1. Ru(0001), with a full layer of H in fcc hollows, Si atom (in a molecule with no bond to the surface; bonded to N and 3 C) of intact adsorbed trimethyl(pyrrolidino)silane, coverage 0.99 per nm²: r2SCAN+rVV10 silicon–nitrogen bond length 1.75 Å, min. Si-C bond distance 1.86 Å, Si-C bond length (max) 1.88 Å, vertical position with respect to the top non-H surface atom prior to adsorption 4.5 Å
2. β-Si3N4(0001) with 6.0 NH2 and 6.0 NH per nm², Si atom (in Cl2H3N2Si; bonded to N and 2 Cl, and to N of the surface) of the adsorbed product of the step N-SiCl3* + N2H4 → N-SiCl2(NHNH2)* + HCl (earlier: SiCl4 binds at N-H and loses Cl as HCl), coverage 0.67 per nm²: r2SCAN+rVV10 (remark: the product may have lower forms) silicon–nitrogen bond length 1.70 Å, silicon–chlorine bond length 2.07 Å, adsorbate–substrate bond distance d(Si–N) 1.67 Å, vertical position with respect to the top non-H surface atom prior to adsorption 1.6 Å